{"formula": "Cl-covered Si(001)-2×1", "case": "reaction SiH4(g) + Cl* → H* + SiH3Cl(g) (exchange with a surface group; the two bonds swap partners) at a surface Si atom, 2.36 nm² cell", "xc": "ωB97M-V//r2SCAN+rVV10", "remark": "not checked against measurements; includes a rearrangement after desorption", "E_a,overall incl. desorption (largest energy increase from any state to a later one) [eV]": 1.65}